ScZnAg2 (P4mm, no. 99), lattice fixed to that of ScAuAg2 by vdW-DF2 -> calculated energy gap 0.00 eV
HfCu4Ga (F-43m, no. 216) by r2SCAN -> room-temperature resistivity 58.1 μΩ cm
SnSi3 (Cm, no. 8) by HSE06 -> distance from tin to the closest atom in its first coordination shell 2.555 Å, distance from Sn to its farthest first-shell neighbor 2.601 Å
ScIn2BN4 (C2/m, no. 12) by PET-OMat-S (machine-learned potential) (remark: without LO-TO splitting) -> highest optical phonon frequency at Γ 667 cm⁻¹
MgTi2C (P63/mmc, no. 194) by r²SCAN-L -> ΔEf -0.54 eV per atom
AuSnSb2 (Cmmm, no. 65) by r2SCAN -> lowest optical phonon frequency at Γ (imaginary shown as negative) 25.92 cm⁻¹
Sn2SiGe3 (Imm2) by r2SCAN -> ΔEf 0.10 eV per atom
KNa4Br5 (R-3m, no. 166), lattice fixed to that of KNa4Cl5 by PET-MAD-S 1.6 (machine-learned potential) -> lowest optical phonon frequency at Γ (imaginary shown as negative) 56.23 cm⁻¹